DFT results

With rev-vdW-DF2, we obtain for dissociation of adsorbed CH3N(CH3)CH2CH2NCH3 into CH3N(CH3)CH2CHNCH3* and H* on Al-terminated NiAl(100) a C-H distance in the transition state (breaking bond) of 1.79 Å, a magnitude of the transition state's imaginary frequency (rigid slab) of 509 cm-1, a net Bader charge on the adsorbate in the transition state of -1.28 e and a zero-point correction to the forward barrier of -0.19 eV. Calculations on c-[C(O)CH2CH2CHCHCH2CH2CH]* + O* → c-[C(O)CH2CH2CCHCH2CH2CH]* + OH* on Pt(111) with rev-vdW-DF2 yield a C-H distance in the transition state (breaking bond) of 1.33 Å, a H-O distance in the transition state (forming bond) of 1.29 Å, a magnitude of the transition state's imaginary frequency (rigid slab) of 1339 cm-1, a net Bader charge on the adsorbate in the transition state of -0.56 e and a zero-point correction to the forward barrier of -0.18 eV.